Calculated properties

Li<sub>4</sub>RhIn (#11) / DFT (r2SCAN) / mean Bader basin volume V<sub>Bader</sub> of Li 3.7 Å3 / mean Bader basin volume V<sub>Bader</sub> of Rh 39.0 Å3 / mean Bader basin volume V<sub>Bader</sub> of In 38.8 Å3
La<sub>3</sub>Al<sub>4</sub>Sn<sub>2</sub> (#189) / DFT (r2SCAN) / DOS at the Fermi level 0.26 per eV per atom